Computed values

Within HISS, interstitial F in monoclinic HfO2 (P21/c) (net spin 1 μB at charge 0 and 0 μB at charge -1, in a metastable form at charge 0) is found to have a mass-weighted displacement ΔQ between charge states 0 and -1 of 3.66 amu^½ Å and a max. atomic displacement, 0/-1 of 0.25 angstrom.